First-principles data

cleavage of chlorine from surface-bound AlClF, with AlF and Cl both staying adsorbed, on Al3Ta(110) terminated by aluminum | harmonic transition-state theory on optB88-vdW//rev-vdW-DF2 (remark: the same calculation in rev-vdW-DF2 missed its lab check on barriers) | log10(k1/s⁻¹), forward step, T = 200 °C 4.7 | log10(k1/s⁻¹), forward step, T = 300 °C 6.1 | log10(k1/s⁻¹), forward step, T = 400 °C 7.0 | log10 of the reverse rate constant in s⁻¹ at 300 °C, per site at unit coverages 10.5
substrate-free 1L 2H-MoS2 with one P adatom | r²SCAN+rVV10 (remark: the same atoms are lower as another defect; not checked against measurements) | binding energy of the free neutral atom to the sheet (positive if bound) 0.78 eV
HfO2 in P21/c, baddeleyite structure, axes a < b < c, β = 100°, in hydrostatic tension | r²SCAN | lowest acoustic tensor eigenvalue ρv² at 3% average linear strain -1.1 GPa
Al-doped 4H-SiC (P6₃mc, 1.56% of Si sites substituted, 7.6×10²⁰ cm⁻³), periodic neutral impurity centers of 3m symmetry, hexagonal site with a first shell of 4 C, pristine r2SCAN lattice vectors, non-SOC calculation | r²SCAN (remark: not checked against measurements; another form is close in energy, and other methods may prefer it) | energy shift upon doping of the lowest component of the split valence band maximum -0.351 eV | spectral weight (SW) of the lowest of the levels split from the top of the valence band 8 % | valence band edge shift due to doping (second split component from the bottom) 0.066 eV | share of the valence-band-edge spectral weight in the second-lowest split level 92 %
3C-SiC (F-43m) containing 1.8×10²¹ cm⁻³ of substitutional Al_C (3.7% of the C sublattice), neutral dopants in a periodic supercell, undoped r2SCAN lattice parameters, without SOC | TASK on r²SCAN geometries (remark: not checked against measurements; the valence band edge is ill-defined) | calculated mean energy of the second-lowest majority-spin impurity band in the gap (above the valence band edge) 1.32 eV | calculated bottom of the second-lowest majority-spin impurity band in the gap (above the valence band edge) 0.99 eV | calculated top of the second-lowest majority-spin impurity band in the gap (above the valence band edge) 1.65 eV | filling of the second-lowest majority-spin impurity band in the gap 99 % | share on Al of the second-lowest majority-spin impurity band in the gap 20 % | site-projected weight on the neighbors of Al (second in-gap impurity band from the bottom, majority spin) 30 %
wurtzite AlN alloyed with Li and Si at 12.5% and 25% of the cation sites, respectively, cell and ions relaxed to zero stress, single Al30Si12Li6N48 SQS cell | PBEsol | static dielectric constant perpendicular to c at fixed strain 8.78 | κ33 (static, fixed strain) 10.56
gas-phase reaction CH2CHOH → CH2CO + H2 | transition-state theory on ωB97M-V//PBE0-D3(BJ) with Lindemann falloff (remark: this method missed its lab check on main-group rates) | log₁₀ of the unimolecular rate constant k_uni (s⁻¹) at 300 °C in 100 Pa of N2 -18.9
zinc-blende-type AlN alloyed with Zn and Ta at cation fractions of 16.7% and 8.33%, respectively, cell and ions relaxed to zero stress, single Al36Zn8Ta4N48 SQS cell | r²SCAN+rVV10 | effective CN of Al 3.9 | mean interatomic distance from Al to its bonded neighbors 1.891 angstrom | effective CN of Ta 3.9 | mean interatomic distance from Ta to its bonded neighbors 1.939 angstrom | effective CN of Zn 3.7 | mean interatomic distance from Zn to its bonded neighbors 2.015 angstrom
H-doped (11-21)[1-100] symmetric tilt grain boundary in hcp Ru, interstitially segregated, 4.77 solute atoms per square nanometre | PBEsol + Landauer transport (remark: the same calculation in r2SCAN missed its lab check on pure metals' clean boundaries; the solute hardly binds there; the solute's site lies off the boundary plane) | change in specific resistance relative to the clean grain boundary 0.047 fΩ m² | Sharvin-corrected specific resistance 0.444 fΩ m² | mean electron reflectivity 41.0 % | Landauer conductance per unit area 0.9224 ×10¹⁵ S/m²
w-Al0.75Sc0.25N with 6.25% Si and 2.08% compensating vacancies on the cation sublattice, (0001) film, εxx = εyy = 0%, single SQS cell (Al32Sc12Si3N48) | LDA (remark: the same calculation in HSE06 missed its lab check) | calculated Eg (counting any defect levels) 2.70 eV
reaction RhH(CO)2⁺(g) → Rh(CO)2⁺(g) + H(g) | ωB97M-V//ωB97X-D3(BJ) (remark: not checked against measurements; a ground state's spin is unsure) | 0 K dissociation energy 2.72 eV
Fd-3m Ge_(1−x)In_x with x = 1.56% (6.8×10²⁰ substitutional In atoms per cm³), periodic arrangement of neutral dopant atoms, undoped bulk r2SCAN cell dimensions, without spin-orbit coupling, E_CBM evaluated at L | TASK on r²SCAN geometries (remark: the same calculation in HSE06 missed its lab check; the band edge that is followed isn't the host's outermost in this method) | calculated change in Eg on adding as many holes to the undoped host in jellium 0.008 eV